First-principles data

## HfO2 (Pca21), Si on Hf's site next to a vacancy of O, charge -1, spin 1/2, on the O site with 3 Hf at a mean 2.10 Å, about C1 symmetry, nucleus: O with 3 Hf at 2.02 to 2.09 Å, 3.05 Å from the atom with the most spin
PBEsol on HSE06 geometries results
remark: the electron may be partly the host's own; the sign means little, as η is near 1
quadrupolar coupling constant χ of oxygen-17: -0.95 MHz